Simulation summary

At the vdW-DF-cx level, the (010) Na₆CdGe₂ surface [C2/m] (5.2-Å-thick slab) shows an average DOS within approximately ±0.2 eV of the Fermi level of 0.196 states/eV per atom. According to MACE-MPA-0 (machine-learned potential), a neutral In vacancy (next to 3 Ag, 3 Au and 6 In) in Au3Ag7In2 [P3m1] (48-atom cell, from the pure elements) has a formation energy E_f of -0.18 eV. According to SevenNet-l3i5 (machine-learned potential), the (100) surface of TiTa [P4/nmm] (11.4 Å film) has a γ_surf of 1.76 J/m². According to DFT (r2SCAN), the point defect Alᵢ⁰ in Ga₂Al₃BAs₆ [Cm] (calculated in a cell of 72 atoms) has a maximum host-atom displacement of 1.064 Å. According to AM05, the point defect Oᵢ⁰ in MnPt₃O₆ [Cmmm] (calculated in a cell of 30 atoms) (remark: not the ground state; doubtful: the moment doesn't fit the electron count, so bands are partly filled on this k-mesh) has a cell spin magnetic moment of 14.51 μ_B and a maximum site-projected spin moment of 4.329 μ_B. At the hybrid DFT (HSE06) level, CdIn₅Al₂Sb₈ [P4̄] (intermediate pair) shows a calculated largest energy gap near the Fermi level of 0.684 eV and a calculated HOMO-LUMO gap of 0.000 eV. According to hybrid DFT (HSE06), the (100) surface of Sc4FeRh3 [I4/mmm] (8.9 Å film) has a calculated electronic band gap of 0.00 eV. At the DFT (r2SCAN) level, ordered YP₀.₇₅Sb₀.₂₅ [Cmmm] shows an atomic volume of 24.6 A^3/atom. According to SevenNet-0+D3(BJ) (machine-learned potential), the point defect P_S in MoSCl₃ [P1̄] (substituted fraction x = 1/8) has a substitution energy E_sub of 0.66 eV. At the HISS level, the (001) Zr₅Te₄ surface [I4/m] (3.8-Å-thick slab) shows a VBM depth below vacuum of 3.62 eV. At the hybrid DFT (HSE06) level, the point defect Si_Ga in PbGaBO₄ [Pnma] (substituted fraction x = 1/4) shows a calculated largest energy gap near the Fermi level of 3.134 eV and a calculated HOMO-LUMO gap of 0.000 eV. At the HISS level, a sheet of USb2O6 [C2/m] (2 layers) shows a VBM depth below vacuum of 6.83 eV. At the DFT (r2SCAN) level, Ta3WC3 [R3m] shows an average DOS within approximately ±0.4 eV of the Fermi level of 0.385 states/eV per atom. At the DFT (r2SCAN) level, a neutral In-on-Y antisite (14-fold site) in Y6FeIn2 [P-62m] (27-atom cell, from the pure elements) (remark: doubtful: it includes the strain energy of another functional's geometry) shows a formation energy E_f of -0.33 eV. At the DFT (r2SCAN) level, the point defect Ag_Cu in stannite-type Cu₂CdGeTe₄ (substituted fraction x = 1/8) shows a length of lattice vector a of 6.217 Å, a cell parameter along the c axis of 12.04 Å, a mean distance between the dopant and its 4 nearest neighbours of 2.738 Å and a change in cell volume per atom of 1.426 %. According to DFT (LDA), CaLaCo4 [F-43m] has an average DOS within approximately ±0.4 eV of the Fermi level of 1.423 states/eV per atom, a spin polarization near the Fermi level of -43.25 % and a maximum site-projected spin moment of 0.604 μ_B. According to HISS, Ca₃Mg₈La [R3m] has an average DOS within approximately ±0.4 eV of the Fermi level of 0.576 states/eV per atom. At the DFT (r2SCAN) level, the (101) BaLa₄ surface [I4/mmm] (3.7-Å-thick slab) shows a γ_surf of 0.70 J/m². At the HISS level, the point defect Mg_Ti in Ti₃AuC [Pm3̄m] (substituted fraction x = 1/21) shows an average DOS within approximately ±0.4 eV of the Fermi level of 0.247 states/eV per atom. At the DFT (r2SCAN) level, LaIr2SnGe [P4/nmm] shows an average DOS within approximately ±0.4 eV of the Fermi level of 0.539 states/eV per atom. At the MS1 level, N substituting for As (site 6 of 6) in In5GaAs6 [P3m1] (1 in 18) shows a calculated HOMO-LUMO gap of 0.000 eV. According to PET-OMat-S (machine-learned potential), the point defect Mo_Cr in quaternary Heusler CrFeCoGa [F4̄3m] (substituted fraction x = 1/8) has a substitution energy E_sub of -0.08 eV. According to PET-OMAD-S (machine-learned potential), the (100) surface of BaCu2GaS4 [I-42m] (12.7 Å film) has a γ_surf of 0.36 J/m². At the N12 level, LaInO [P4/nmm] shows an atomic volume of 23.2 A^3/atom.